Calculated properties

a (0 1 0)-oriented Ag1 In1 Te3 Zn1 surface [Cm] (8.9 Å thin film) was studied in DFT-HSE06, where its IP equals 5.62 eV.
A 2D slab of Hf1 Mo1 Se10 Sn3 [Cm] (number of layers: 1) was studied in r²SCAN+rVV10, where its density of states N(E) averaged over approximately E$_F$ ± 0.2 eV equals 0.245 states/eV per atom.
Within DFT-PBEsol, Ir1 Rh1 Ta1 Zn1 [I$\bar{4}$m2] is found to have a compression modulus of 260 GPa.
Within DFT-PBEsol, a neutral S vacancy (site 3 of 3) in Pb5S3SeTe [Imm2] (30-atom cell, from the pure elements) is found to have a formation energy of 2.16 eV.
Within WC, a scandium substitutional on silver (Sc$_\text{Ag}$) in chalcopyrite silver aluminum sulfide [I$\bar{4}$2d] (on 1 of 8 sublattice sites) (remark: doubtful: the moment doesn't fit the electron count, so bands are partly filled on this k-mesh) is found to have a total spin moment per cell of 1.71 Bohr magnetons and a highest spin magnetic moment among all atomic sites of 0.990 Bohr magnetons.
Within MS1, an antimony substitutional on cadmium (Sb$_\text{Cd}$) (site 2 of 2) in Cd3 Mg3 Se8 Zn2 [P$\bar{4}$] (on 1 of 6 sublattice sites) (remark: doubtful) is found to have a total spin moment per cell of 0.185 Bohr magnetons and a highest spin magnetic moment among all atomic sites of 0.046 Bohr magnetons.
A lead substitutional on arsenic (Pb$_\text{As}$) in As2 Mg1 Pd7 Sb2 [C2/m] (on 1 of 8 sublattice sites) was studied in DFT-PBEsol, where its density of states N(E) averaged over approximately E$_F$ ± 0.4 eV equals 0.454 states/eV per atom.
Within DFT-PBEsol, Mg2HfGeO6 [R3] is found to have an enthalpy of mixing ΔH$_{mix}$ from the R$\bar{3}$ end members MgGeO$_3$ and MgHfO$_3$ of 30.92 meV atom⁻¹.
Within HISS, the (100) surface of ZnInNO [Pca21] (11.7 Å film) is found to have an electron affinity (EA) of 4.28 eV.
A niobium substitutional on platinum (Nb$_\text{Pt}$) (site 5 of 5) in Pt5 Se9 Te1 [P1] (on 1 of 10 sublattice sites) was studied in rVV10, where its energy of substitution equals -0.23 eV.
Within DFT-HSE06, Cd3 Hg1 S2 Se2 [Cm] is found to have a volume per atom of 27.4 Å³ per atom.
Within GAM, Sr2Ni4GeSi [P-3m1] (remark: doubtful: it includes the strain energy of another functional's geometry) is found to have a formation energy per atom of -0.22 eV atom⁻¹.